{"formula": "orthorhombic TeF4", "sg": "P2_12_12_1", "xc": "r²SCAN+rVV10", "energy of the self-trapped hole level above the valence band maximum [eV]": 3.40, "energy gain upon hole self-trapping [eV]": 1.443}
{"formula": "orthorhombic Hf2PrF11", "sg": "Ibam", "xc": "r²SCAN", "energy of the self-trapped hole level above the valence band maximum [eV]": 4.82, "energy gain upon hole self-trapping [eV]": 1.94}
{"formula": "triclinic ErNaP2S6", "sg": "P-1", "xc": "r²SCAN", "energy of the self-trapped hole level above the valence band maximum [eV]": 0.49, "energy gain upon hole self-trapping [eV]": 0.17}
{"formula": "MgCaGeO4 olivine", "xc": "r²SCAN", "energy of the self-trapped hole level above the valence band maximum [eV]": 2.00, "energy gain upon hole self-trapping [eV]": 0.757}